At the harmonic transition-state theory on optB88-vdW//rev-vdW-DF2 level, the reaction Ni(iPr-dad)2* → Ni(CH3CH(CH2)NCHCHNCH(CH3)CH3)(iPr-dad)* + H* on Ni-terminated δ-Ni2Si(100) (axes b < a < c) (iPr-dad: 1,4-diisopropyl-1,4-diazabutadiene) (remark: the same calculation in rev-vdW-DF2 missed its lab check on barriers; the barrier may be too low, as DFT didn't follow the whole path) shows a log10 k_fwd (s⁻¹) at 200 °C of 2.7, a log10 k_fwd (s⁻¹) at 300 °C of 4.4, a log10 k_fwd (s⁻¹) at 400 °C of 5.7, a log10 of the reverse rate constant in s⁻¹ at 300 °C, per site at unit coverages of -2.2 and a log₁₀ of the surface reaction probability per collision from the gas phase at 300 °C of 0.0.
According to DD-PBE0 on HSE06 geometries, an O-site vacancy in m-hafnium dioxide (charge +1, spin 1/2, on the O site with 3 Hf at a mean 2.08 Å, about C1 symmetry, nucleus: O with 4 Hf at 2.11 to 2.31 Å, 4.41 Å from the atom with the most spin) has a ¹⁷O Fermi contact term of -12.9 MHz, an A_dip(¹⁷O) (A∥ = A_iso + 2A_dip) of -4.35 MHz, an oxygen-17 quadrupole coupling constant (QCC) of -0.73 MHz and a spin density integrated over the atom's Voronoi cell of 0.067 electrons.
At the r2SCAN+rVV10 level, the reaction C4H12NOSi* + H* → C4H13NOSi at a full inhibitor layer of bis(dimethylamino)dimethylsilane (bound by SiMe2(NMe2)2 + H* → SiC4H12N* + C2H7N; 2.1 per nm²) on OH-terminated amorphous SiO2 (4.1 OH nm⁻²) (simulation cell cross-section 1.45 nm²) (remark: this method missed its lab check on layers' densities and losses; one patch of a glass that a learned potential made; the slab has a lower form) shows a reaction energy to the separated products of 2.43 eV.
At the r2SCAN+rVV10 level, the etch step (*Si)SiH3 + H2O(g) → *SiH + SiH3(OH)(g) (H2O breaking the last Si-Si back bond) on Si(111) with one H on each top Si atom (1.15 nm^2 surface supercell) shows a Si-O separation at the saddle point (bond formed in the reaction) of 1.82 angstrom, a Si-H separation at the saddle point (bond formed in the reaction) of 2.14 angstrom, an O-H separation at the saddle point (bond broken in the reaction) of 1.04 angstrom, a Si-Si distance at the transition state, a bond that the reaction breaks of 2.94 angstrom and a lower bound on the imaginary frequency of the first-order saddle point of 294 cm-1.
At the r2SCAN+rVV10 level, the reaction Hf* + 4 F* + 4 SiCl4(g) → Hf vacancy + HfCl4(g) + 4 SiFCl3(g) at a top Hf atom (originally bonded to 6 F) on (100) facet of HfF4 (1.52 nm^2 surface supercell) (remark: this method missed its lab check on which materials etch) shows a ΔE_rxn per atom removed (overall reaction) of 2.24 eV.
At the scalar-relativistic ωB97M-V level, an isolated pair of neutral Y and Tl atoms (lowest electronic state found, classical scattering by the repulsive part of the potential, by centre-of-mass energy) (remark: not checked against measurements) shows a momentum transfer cross-section σmt at a collision energy of 100 eV of 5.65 Å², a momentum transfer cross-section σmt at a collision energy of 300 eV of 3.56 Å², a momentum transfer cross-section σmt at a collision energy of 1000 eV of 2.04 Å² and a momentum transfer cross-section σmt at a collision energy of 3000 eV of 1.12 Å².
According to RPBE//rev-vdW-DF2, CH3CHCH2* → CH3CHCH* + H* on Ru(0001) (remark: not checked against measurements) has a reaction energy relative to isolated adsorbed species, without coadsorbate interactions of -0.35 eV.
At the RPBE//r2SCAN+rVV10 level, the reaction InMe3 → InMe2* + Me* (dissociative adsorption) on adsorbate-free Ir(111) (periodic surface cell, 1.02 nm²) (remark: not checked against measurements) shows an E_rxn (product vs. separated reactants) of -1.07 eV.
At the HSE06 level, Ga-site Sn paired with H in an interstitial position in monoclinic InGaZnO4 (IGZO) in #10 (cation-ordered structure, total magnetic moment 1 μB for q = +1 and 0 μB for q = 0, metastable configuration at q = 0) (remark: one charge is never the lowest (negative U); the pair isn't bound at some charges) shows a mass-weighted lattice relaxation ΔQ between the +1 and 0 charge states of 7.52 amu^½ Å and a largest single-atom relaxation between charge states +1 and 0 of 1.25 angstrom.
At the B3LYP-D4/C-PCM level, the second transition state in the aqueous cleavage of the Si-Si bond of SiH2(OH)-Si(SiH3)2GeH3 (a cluster model of SiGe) by HF2⁻ (3 further explicit waters, etchant at 1 mol/L, associative path; at this point: Si-F forms, Si-O breaks and H transfer) shows an interatomic distance r(Si-Si) for the bond to the departing group of 2.350 angstrom, an abs(ν_imag) of 63 cm-1, a length of the forming Si–F bond of 3.492 angstrom and a bond angle between the attacking and departing groups of 82 deg.
According to r2SCAN with HSE06 band edges, interstitial Cu in Pb2ZrTiO6 in R3m (in the growth that favours it most, with chemical potentials relative to the elements of 0 eV for Cu) (remark: a lower state may be missing; not checked against measurements) has a formation energy (charge +3, Fermi level at VBM) of -2.98 eV, a formation energy (charge +2, Fermi level at VBM) of -2.12 eV, a formation energy (charge +1, Fermi level at VBM) of -0.25 eV, a formation energy (charge -1, Fermi level at VBM) of 6.90 eV and a defect formation energy at mid-gap of 1.69 eV.
According to r2SCAN+rVV10, the reaction Si-O + NH3 → Si-NH2 + H-O of one molecule with one Si-O bond in low-k organosilicate glass (SiCOH) with a 1:1 CH3:Si ratio (Si22C22O33H66 supercell) (at a typical Si–O–Si linkage of 133°, breaking bond 1.63 Å, target Si bonded to 3 O and 1 C, leaving O to 2 Si) (remark: the glass is a bond-switching model) has a zero-point energy correction to the pre-reaction complex energy (relative to the free gas and the empty glass) of 0.07 eV, a zero-point correction to ETS, with the free gas and the empty glass as reference of 0.07 eV and a zero-point contribution to the energy of reaction (referenced to the isolated molecule and pristine glass) of 0.07 eV.
According to rev-vdW-DF2, MoOF adsorbed on the Mo(111) surface (remark: this method missed its lab check on binding energies) has a ΔG_ads (harmonic approximation, 200 °C, 10 Pa) of -5.12 eV, a ΔG_ads (harmonic approximation, 300 °C, 10 Pa) of -4.82 eV and a ΔG_ads (harmonic approximation, 400 °C, 10 Pa) of -4.53 eV.
According to r2SCAN on HSE06 geometries, Si-site Zr in beta-silicon nitride (charge -1, spin 1/2, about Cs symmetry, nucleus: N with 3 Si at 1.73 to 1.76 Å, 3.16 Å from the atom with the most spin) (remark: in a test radical the isotropic part was over 25% off the all-electron value) has an isotropic hyperfine parameter A_iso of ¹⁴N of 27.4 MHz and a ¹⁴N dipolar HFCC A_dip (A∥ = A_iso + 2A_dip) of 1.38 MHz.
According to r2SCAN+rVV10//rev-vdW-DF2, HCO* → CH* + O* on Cu(111) (remark: the same calculation in rev-vdW-DF2 missed its lab check) has a forward barrier Ea,fwd, referenced to the adsorbed reactant of 1.41 eV.
At the rev-vdW-DF2 level, Zr(N(CH3)2)2Cp adsorbed on Si-terminated ZrSi2(021) (axes c < a < b) shows an adsorbate C–C bond length of 1.42 angstrom.